DFT results

## Σ5 (310)[001] symmetric tilt CSL boundary in L1₂ Al3Sc with Sc substituted by Mn, most energetically favourable site, 1 impurity atom per 1.06 nm²
DFT-r2SCAN results
solute-to-nearest-Al distance for the Mn solute: 2.76 angstrom
solute-to-nearest-Sc distance for the Mn solute: 3.45 angstrom
local magnetic moment of the Mn solute from Hirshfeld analysis: 3.52 μ_B
Voronoi volume of the Mn solute: 17.0 Å³